Q: What does r2SCAN+rVV10 give for one Pd atom on free-standing monolayer h-BN with a 21.8° tilt boundary of pentagons and heptagons, with B-B bonds (at the transition state for passing through)?
A: The deformation energy, E_def, of the 2D sheet is 7.01 eV.